* Sr3As4 (Fdd2): r2SCAN+rVV10 formation energy per atom -1.16 eV/atom
* Ga5As3Te2Se (Pmm2): r2SCAN+rVV10 magnetic moment 0.00 μB/atom
* Lu3MgC (Pm-3m): DFT (r2SCAN) modulus of rigidity 59 GPa, modulus of elasticity 140 GPa
* Rb2Zn2O3 (P21/c): DD-r2SCANH with spin-orbit coupling DD-r2SCANH minimum direct gap minus fundamental gap 0.00 eV
* Sr6HfO8 (Fm-3m): hybrid DFT (HSE06) lattice thermal conductivity κ_a at 600 K (Boltzmann transport, HSE06 hybrid functional) 2.37 W/(m K), κ_lat along the b axis at 600 K from the phonon Boltzmann equation in HSE06 2.37 W/(m K), lattice thermal conductivity along the c axis at 600 K (BTE, HSE06) 2.37 W/(m K), κ-weighted median phonon MFP (HSE06, BTE, 600 K) 16.0 nm, isotropic average of κ_l at 600 K in the absence of isotopic disorder (HSE06 Boltzmann transport calculation) 2.38 W/(m K), four-phonon scattering fraction for heat-carrying phonons at 600 K (BTE, HSE06) 10.2 %
* Li2PbGeO4 (I-42m): DFT (r2SCAN) formation energy per atom -1.88 eV/atom
* Ca2ZnO3 (P-3m1), (10-13) facet: DFT (r2SCAN) γ_surf 0.89 J m-2
* V6CoNi (Pm-3), (321) facet, no spin: DFT (r2SCAN) E_vac − E_F 4.04 eV
* LiSrSb (Pnma), (013) facet: DFT (r2SCAN) γ_surf 0.68 J m-2
* K2Mg2Si2O7 (P-31m): DFT (r2SCAN) electronic part of the relative permittivity (ε_el) 2.79, lowest zone-centre optical mode frequency 135 cm⁻¹, highest phonon frequency at Γ with the non-analytical term correction 1017 cm⁻¹
* Au2InGa2 (P63/mmc): DFT (r2SCAN) modulus of rigidity 23 GPa, modulus of elasticity 63 GPa
* perovskite HoCrO3: DFT (r2SCAN) phonon mean-free-path at a normalised accumulated thermal conductivity of 0.5 at 300 K (Peierls–Boltzmann equation, r²SCAN) 93.4 nm, relative weight of four-phonon processes in the scattering of heat-conducting phonons at 300 K (r2SCAN Boltzmann transport) 8.2 %
* Lu5Se4 (R-3m): DFT (r2SCAN) formation energy per atom -1.55 eV/atom
* Mn5(AsO4)3Cl (P63/m): r2SCAN+U largest atomic magnetic moment 4.30 Bohr magnetons, μ_0M 0.00 T, min(E_non-FM) − E_FM -13 meV per magnetic atom
* Sr2LuPaO6 (P21/c), (10-1) facet: DFT (r2SCAN) γ_surf 1.23 J m-2
* Ho3Cd8 (R-3m): DFT (r2SCAN) formation energy per atom -0.31 eV/atom